The Ti<sub>Al</sub>–Zn<sub>Al</sub> pair in AlN (charge +1, spin 1/2, about Cs symmetry, nucleus: Al with 4 N at 1.87 to 1.91 Å, 1.91 Å from the atom with the most spin) was studied in r2SCAN on HSE06 geometries (remark: the isotropic part lacks core polarization), where its ²⁷Al isotropic hyperfine coupling constant equals -21.8 MHz and its ²⁷Al dipolar hyperfine coupling b (A<sub>∥</sub> = a<sub>iso</sub> + 2b) equals 0.96 MHz.

The Ge<sub>Al</sub>–Zn<sub>Al</sub> pair in sapphire (Al<sub>2</sub>O<sub>3</sub>) (charge -1, spin 1/2, about C3 symmetry, nucleus: Al with 6 O at 1.85 to 2.00 Å, 3.56 Å from the atom with the most spin, mean of 3 alike) was studied in r2SCAN on HSE06 geometries (remark: this charge is never the stable one; the isotropic part lacks core polarization), where its ²⁷Al isotropic hyperfine coupling constant equals 3.74 MHz and its ²⁷Al dipolar hyperfine coupling b (A<sub>∥</sub> = a<sub>iso</sub> + 2b) equals 0.69 MHz.